Calculated properties

a-HfO<sub>2</sub> with OH at 6.7 per nm², then chlorine-substituted (Cl for OH, 6.7 per nm²), recoil ejection of HfCl from the surface, outward normal recoil of the entire HfCl group, E = 15.26 eV (2 Hf-O + 3 Hf-Cl bonds to the substrate, Hf depth 2.37 Å from the topmost atom), 1.19 nm² lateral cell, 0 K, 1 trajectory, ejected fragment = kicked atoms + ligands carried along − any that split off | r2SCAN molecular dynamics (remark: a learned potential made the glass) | height gained by the departing fragment at t = 158.71 fs 3.51 angstrom | height gained by the departing fragment at t = 197.01 fs 4.03 angstrom | height gained by the departing fragment at t = 240.72 fs 4.50 angstrom
reconstructed a-Al<sub>2</sub>O<sub>3</sub> surface with OH, further modified with 7.2 HF per nm², recoil ejection of AlF2 from the surface, outward normal recoil of the entire AlF<sub>2</sub> group, E = 11.28 eV (1 Al-O + 2 Al-F bonds to the substrate, Al depth 1.99 Å from the topmost atom), 1.11 nm² lateral cell, 0 K, 1 trajectory, ejected fragment = kicked atoms + ligands carried along − any that split off | r2SCAN molecular dynamics (remark: may be off, as the trajectory didn't conserve energy well; a learned potential made the glass) | height gained by the departing fragment at t = 104.8 fs 3.52 angstrom | height gained by the departing fragment at t = 125.8 fs 4.01 angstrom | height gained by the departing fragment at t = 149.8 fs 4.53 angstrom | height gained by the departing fragment at t = 173.54 fs 5.01 angstrom
fluorinated wurtzite ZnO(0001), with 5.6 bridging F per nm², recoil ejection of Zn from the surface, kick along the outward normal to the Zn atom, which has 3 Zn-O and 2 Zn-F bonds to the surface and lies 1.10 Å below the highest atom, 1.08 nm² cell at 0 K, one trajectory after a recoil of 5.727 eV, the departing fragment being the kicked atoms with any ligands that hung on them, less any that have broken away | r2SCAN molecular dynamics | height gained by the departing fragment at t = 14.23 fs 0.57 angstrom | height gained by the departing fragment at t = 26.84 fs 1.01 angstrom | height gained by the departing fragment at t = 44.58 fs 1.50 angstrom | height gained by the departing fragment at t = 71.58 fs 2.00 angstrom | height gained by the departing fragment at t = 119.58 fs 2.52 angstrom | height gained by the departing fragment at t = 173.58 fs 3.02 angstrom
fluorinated rutile GeO2(110), with 5.6 terminal F and 5.6 bridging F per nm², recoil ejection of Ge from the surface, kick along the outward normal to the Ge atom, which has 4 Ge-O and 2 Ge-F bonds to the surface and lies 1.96 Å below the highest atom, 1.07 nm² cell at 0 K, one trajectory after a recoil of 17.16 eV, the departing fragment being the kicked atoms with any ligands that hung on them, less any that have broken away | r2SCAN molecular dynamics | height gained by the departing fragment at t = 8.17 fs 0.53 angstrom | height gained by the departing fragment at t = 18.05 fs 1.06 angstrom | height gained by the departing fragment at t = 30.18 fs 1.57 angstrom | height gained by the departing fragment at t = 42.24 fs 2.01 angstrom | height gained by the departing fragment at t = 58.76 fs 2.54 angstrom | height gained by the departing fragment at t = 76.75 fs 3.05 angstrom
rearranged amorphous InGaZnO<sub>4</sub> with OH, then modified by replacing OH with Br (5.2 per nm²), recoil ejection of GaBr from the surface, kick along the outward normal to the group GaBr as a whole with ligands that it shared with its neighbours, which has 4 Ga-O and 1 Br-In bonds to the surface and whose Ga lies 2.33 Å below the highest atom, 1.16 nm² cell at 0 K, one trajectory after a recoil of 16.91 eV, the departing fragment being the kicked atoms with any ligands that hung on them, less any that have broken away | r2SCAN molecular dynamics (remark: a learned potential made the glass) | height gained by the departing fragment at t = 11.8 fs 0.54 angstrom | height gained by the departing fragment at t = 23.8 fs 1.04 angstrom | height gained by the departing fragment at t = 37.3 fs 1.55 angstrom | height gained by the departing fragment at t = 50.8 fs 2.02 angstrom | height gained by the departing fragment at t = 65.8 fs 2.54 angstrom | height gained by the departing fragment at t = 80.8 fs 3.03 angstrom
AlN(0001) fully capped at the top Al atoms by NH<sub>2</sub> (three in four) and NH<sub>3</sub> (one in four), recoil ejection of Al(NH2) from the surface, 13.92 eV recoil of Al(NH<sub>2</sub>) as a whole along the outward surface normal, 3 Al-N bonds to the surface, Al 2.42 Å below the highest atom, 1.00 nm² cell, 0 K, single trajectory, departing fragment = kicked atoms plus any ligands still attached, minus any atoms that broke away | r2SCAN molecular dynamics (remark: may be off, as the trajectory didn't conserve energy well) | height gained by the departing fragment at t = 372.81 fs 6.52 angstrom | height gained by the departing fragment at t = 416.59 fs 7.00 angstrom
rearranged form of amorphous Si3N4 with NH2 and NH, then modified (added HF: 3.4 per nm²), recoil ejection of Si from the surface, kick along the outward normal to the Si atom and not to its ligands, which has 3 Si-N and 1 Si-F bonds to the surface or its ligands and lies 2.02 Å below the highest atom, 1.16 nm² cell at 0 K, one trajectory after a recoil of 19.0 eV, the departing fragment being the kicked atoms with any ligands that hung on them, less any that have broken away | r2SCAN molecular dynamics (remark: a learned potential made the glass) | height gained by the departing fragment at t = 112.81 fs 3.52 angstrom | height gained by the departing fragment at t = 135.27 fs 4.01 angstrom